Computed values

CrVO4-type titanium(III) phosphate [Cmcm, no. 63] by HSE06 -> formation energy -2.75 eV atom⁻¹